reaction Ni(dmap)2* → Ni(dmap)* + dmap* on Si-terminated NiSi2(111), dmap: 1-dimethylamino-2-propoxide; optB88-vdW//rev-vdW-DF2 (remark: the same calculation in rev-vdW-DF2 missed its lab check); activation barrier from the adsorbed reactant: 0.61 eV; energy of the transition state relative to the gas-phase reactant: -1.08 eV
S adsorbed on clean Ru(0001), coverage 4.0 nm⁻², removal of one surface atom as Ru(g), 0.76 nm^2 surface supercell; RPBE//r2SCAN+rVV10 (remark: not checked against measurements; an upper bound); removal energy (at the easiest site found, with any ligands taken from the surface): 7.81 eV
a free-standing (101) film of 8 cation layers cut from polar orthorhombic (Pca21) HfO2, polar axis c, in-plane lattice relaxed, with areas as cut, bare, faces named by its polarization as cut; r2SCAN+rVV10 (remark: not checked against measurements); energy of the crystal that it was cut from relative to the bulk monoclinic (P21/c) phase: 44.8 meV per cation
surface dissociation step CH3N(C)CH2CH2N(CH)CH3* + * → CH3N(C)CH2CH2N(C)CH3* + H* on Al/Co-terminated CoAl(110); optB88-vdW//rev-vdW-DF2 (remark: the same calculation in rev-vdW-DF2 missed its lab check; no saddle was found on the path); energy of the proposed path's top above the adsorbed reactant: 0.09 eV
amorphous indium gallium zinc oxide with an atomic ratio of In:Ga:Zn = 4:2:3, In atom (with a share of the trapped electrons; neighbours O at 2.07, 2.16, 2.19 and 2.23 Å; nearest metal In at 2.94 Å; 2.0 Å from the defect) at an O vacancy (charge 0; the missing O was bonded to 3 In; nearest metals In at 1.6 Å, In at 2.0 Å, In at 2.2 Å, Ga at 3.0 Å and Zn at 3.2 Å); DFT (r2SCAN) (remark: not checked against measurements; a learned potential made the glass; with the core hole its sign may differ); initial-state In 1s binding-energy shift (relative to its element's mean in the defect-free film): 0.34 eV; initial-state In 1s binding-energy shift (relative to the same atom without the defect): 0.33 eV
tetragonal ZrO2 (P42/nmc) with cation sites 12.5% occupied by Ta and 3.12% vacant as charge compensation, zero external stress, random alloy modelled by one Zr27Ta4O64 SQS; r2SCAN+rVV10; mean Bader charge of Ta: 3.03 e; mean Bader charge of Zr: 2.70 e; mean Bader charge of O: -1.33 e
gaseous B(NH2)3, name: triaminoborane; binary-encounter-Bethe (BEB) theory on Hartree-Fock orbitals with an ωB97M-V threshold (remark: not checked against measurements); peak total electron-impact ionization cross section: 9.76 Å²; electron energy at the peak of the ionization cross section: 78 eV
Si(100)-2×1:H, with a single H on every dimer atom, tricarbonyl(cycloheptatriene)molybdenum adsorbed, 1.18 nm² periodic slab, gas held at 10 Pa; transition-state theory on r2SCAN+rVV10 (remark: not checked against measurements); log10 of the equilibrium fractional coverage by the intact molecule, ignoring reactions (250 °C): -9.3
InGaZnO4 in a low-density amorphous state at 5.53 g/cm³, O atom (of a hydroxyl; neighbours In at 2.19 Å (which has 6 O), In at 2.20 Å (6 O); H at 0.965 Å; 0.97 Å from the defect) at interstitial H (charge +1; as a hydroxyl; nearest metals In at 2.7 Å, In at 2.7 Å, Ga at 2.9 Å, In at 3.6 Å and Ga at 4.0 Å); DFT (r2SCAN) (remark: not checked against measurements; a learned potential made the glass; without the cell's charged background, about 0.2 eV higher per unit of positive charge; with the core hole its sign may differ); initial-state O 1s binding-energy shift (relative to its element's mean in the defect-free film): 0.21 eV; initial-state O 1s binding-energy shift (relative to the same atom without the defect): 0.29 eV
Ga-Zn-O in the amorphous phase (Ga:Zn at. ratio 1:1), Ga atom (bonded to 4 O; 3.46 Å from the defect) at interstitial H (charge -1; as a hydroxyl; nearest metals Zn at 2.3 Å, Ga at 2.3 Å, Ga at 2.5 Å, Ga at 3.2 Å and Zn at 3.3 Å); LAK on r2SCAN geometries (remark: such values missed their lab check; a learned potential made the glass; it may ionize in a larger cell; metals trap two of the electrons, and in HSE06 such forms are almost never as stable as charge +1; includes a lasting rearrangement of the glass); quadrupole coupling C_Q of ⁷¹Ga: -21.0 MHz
tetragonal (P42/nmc) phase of Hf0.5Zr0.5O2 doped with Er on 6.25% of cation sites, with 1.56% of the O sites vacant for charge compensation, polar-phase (111) in-plane lattice, ε∥ = 0%, this phase in its lowest-energy epitaxial orientation, single quasirandom Hf15Zr15Er2O63 supercell; r2SCAN+rVV10 (remark: not checked against measurements); shortest edge of the pseudocubic cell: 5.075 Å; middle edge of the pseudocubic cell: 5.088 Å; longest edge of the pseudocubic cell: 5.182 Å
wurtzite AlN with Ca on 8.33% of the cation sites and Zr on 8.33% of the cation sites, (0001) film at -2% biaxial strain, one quasi-random Al40Ca4Zr4N48 cell; DFT (r2SCAN) (remark: the same calculation in r2SCAN+rVV10 missed its lab check); electromechanical coupling kt²: 4.5 %
hydroxylated monoclinic ZrO2(-111), with 4.5 bridging OH per nm², reaction MoOCl4 → MoOCl3* + Cl*, 1.33 nm² cell, gas at 10 Pa; transition-state theory on r2SCAN+rVV10 (remark: this method missed its lab check on sticking probabilities; includes a rearrangement of the surface; with estimated vibrations); log10 of the prefactor of the reaction from the adsorbed state in s⁻¹ (250 °C): 12.9; log10 of the rate constant of the reaction from the adsorbed state in s⁻¹ (250 °C): 4.7
gas-phase dissociative electron attachment e⁻ + GeMe2Cl → GeMe2 + Cl⁻; ωB97M-V//ωB97X-D3(BJ) (remark: not checked against measurements; a structure keeps a stray imaginary mode); thermochemical threshold energy at 0 K: -0.48 eV
decomposition CH3NHCH* → CH3NHC* + H* over MnP-structured RhSi (011), Si termination, axes b < a < c; harmonic transition-state theory on r2SCAN+rVV10//rev-vdW-DF2 (remark: the same calculation in rev-vdW-DF2 missed its lab check on barriers); log10 of the forward rate constant in s⁻¹ (200 °C): -1.4; log10 of the forward rate constant in s⁻¹ (300 °C): 1.2; log10 of the forward rate constant in s⁻¹ (400 °C): 3.0; log10 of the backward rate constant in s⁻¹ (300 °C, per site at unit coverages): 5.0
Sb-doped wurtzite AlN with Sb on 33.3% of cation sites, cell and ions relaxed to zero stress, one Al32Sb16N48 SQS cell, single ferroelectric domain; DFT (LDA) (remark: the same calculation in r2SCAN+rVV10 missed its lab check; the gap is narrow, which makes responses unsure; functionals disagree widely); piezoelectric constant d33: 5.4 pm/V; piezoelectric constant d33,f of a clamped film (along c): 4.97 pm/V